compound & space group & system & functional & remark & result \\
\hline
NiSi & Pnma & Zr randomly substituted for Si, Si-site fraction 12%, overall site fraction 6.2/100, no phonons, direction-averaged & LDA + Kubo-Greenwood on PBEsol geometries & many defects may have changed form on relaxing; a cell changed shape, which a film might not allow & residual electrical resistivity 161 μΩ cm; residual electrical resistivity normalized by defect concentration 26 μΩ cm per % of sites \\
AlNi & Pm-3m & Ru randomly substituted for Ni, Ni-site fraction 24%, overall site fraction 11.8/100, no phonons, direction-averaged & PBEsol + Kubo-Greenwood & - & residual electrical resistivity 47.2 μΩ cm; residual electrical resistivity normalized by defect concentration 4.0 μΩ cm per % of sites \\
Al2Cu & I4/mcm & Sn randomly substituted for Al, Al-site fraction 18%, overall site fraction 11.9/100, no phonons, direction-averaged & r²SCAN + Kubo-Greenwood on PBEsol geometries & - & residual electrical resistivity 6.2 μΩ cm; residual electrical resistivity normalized by defect concentration 0.52 μΩ cm per % of sites \\
Ir & Fm-3m & Ta randomly substituted for Ir, 5.8 defects per 100 lattice sites, static lattice, directionally averaged & r²SCAN + Kubo-Greenwood on PBEsol geometries & spin-orbit coupling, which is left out, would probably raise it & residual electrical resistivity 18.4 μΩ cm; residual electrical resistivity normalized by defect concentration 3.2 μΩ cm per % of sites \\
LuSi & Cmcm & atomic site-swapping disorder, long-range order parameter S = 0.75, with 1 fully ordered and 0 fully disordered, static lattice, directionally averaged & LDA + Kubo-Greenwood on PBEsol geometries & not checked against measurements; the lattice partly rebuilt itself on relaxing; a cell changed shape, which a film might not allow; not fully relaxed & residual electrical resistivity 191 μΩ cm \\
structurally amorphous Ni36Al24O40 & - & melt-quenched, collinear FM start, phonons neglected, parallel-resistor sum over the spin channels & LDA + Kubo-Greenwood on PBEsol geometries & the same calculation in PBEsol missed its lab check on glasses; the cells have too few levels near the Fermi level for a sure extrapolation; spin mixing could raise it; the true value may be far higher, owing to localization; its elements have begun to separate, so it may depend on the cell's size; one sample has a void; a learned potential made the glass & ρ0 651 μΩ cm \\
Mo & Im-3m & Pd randomly substituted for Mo, 3.0 defects per 100 lattice sites, static lattice, directionally averaged & LDA + Kubo-Greenwood on PBEsol geometries & - & residual electrical resistivity 20.8 μΩ cm; residual electrical resistivity normalized by defect concentration 6.9 μΩ cm per % of sites \\
Al & Fm-3m & Ag randomly substituted for Al, 12.0 defects per 100 lattice sites, static lattice, directionally averaged & r²SCAN + Kubo-Greenwood on PBEsol geometries & - & residual electrical resistivity 10.9 μΩ cm; residual electrical resistivity normalized by defect concentration 0.91 μΩ cm per % of sites \\
Ru & P63/mmc & randomly placed Co atoms on Ru sites, 3.1 per 100 lattice sites, begun with parallel moments, atoms at rest, averaged over directions, two spin channels in parallel & r²SCAN + Kubo-Greenwood on PBEsol geometries & the extrapolation to zero broadening is over 20% unsure; spin mixing could raise it; may be somewhat high, as the method gives the perfect crystal a resistivity too; functionals differ widely on it; this functional tends to overestimate metals' moments & residual electrical resistivity 1.2 μΩ cm; residual electrical resistivity normalized by defect concentration 0.38 μΩ cm per % of sites \\
TiSi2 & Fddd & Al randomly substituted for Si, Si-site fraction 18%, overall site fraction 11.9/100, no phonons, direction-averaged & PBEsol + Kubo-Greenwood & - & residual electrical resistivity 29.5 μΩ cm; residual electrical resistivity normalized by defect concentration 2.5 μΩ cm per % of sites \\
ScAl3 & Pm-3m & B atoms randomly occupying interstitial sites, 12.0 defects per 100 lattice sites, static lattice, directionally averaged & r²SCAN + Kubo-Greenwood on PBEsol geometries & not checked against measurements & residual electrical resistivity 85.8 μΩ cm; residual electrical resistivity normalized by defect concentration 7.1 μΩ cm per % of sites \\
Al3Ni5 & Cmmm & randomly located aluminum vacancy defects (V_Al), Mott two-current model, 6.2 in every 100 lattice sites, equivalent to 17% of Al sites, spins initialized ferromagnetically, lattice vibrations neglected, direction-averaged & r²SCAN + Kubo-Greenwood on PBEsol geometries & spin mixing could raise it; this functional tends to overestimate metals' moments & residual electrical resistivity 77.2 μΩ cm; residual electrical resistivity normalized by defect concentration 12 μΩ cm per % of sites \\
NiSi2 & Fm-3m & randomly placed F atoms on Si sites, 5.8 per 100 lattice sites, or 9% of the Si sites, atoms at rest, averaged over directions & r²SCAN + Kubo-Greenwood on PBEsol geometries & many defects may have changed form on relaxing; not fully relaxed & residual electrical resistivity 150 μΩ cm; residual electrical resistivity normalized by defect concentration 26 μΩ cm per % of sites \\
Ta & Im-3m & Nb randomly substituted for Ta, 25.0 defects per 100 lattice sites, static lattice, directionally averaged & r²SCAN + Kubo-Greenwood on PBEsol geometries & spin-orbit coupling, which is left out, would probably raise it & residual electrical resistivity 2.9 μΩ cm; residual electrical resistivity normalized by defect concentration 0.12 μΩ cm per % of sites \\
Al3Ru2 & I4/mmm & C atoms randomly occupying interstitial sites, 6.0 defects per 100 lattice sites, static lattice, directionally averaged & LDA + Kubo-Greenwood on PBEsol geometries & not checked against measurements & residual electrical resistivity 175 μΩ cm; residual electrical resistivity normalized by defect concentration 29 μΩ cm per % of sites \\
amorphous Co35Ta65 & - & melt-quenched, begun with parallel moments, atoms at rest, two spin channels in parallel & PBEsol + Kubo-Greenwood & this method missed its lab check on glasses; spin mixing could raise it; a learned potential made the glass & ρ0 134 μΩ cm \\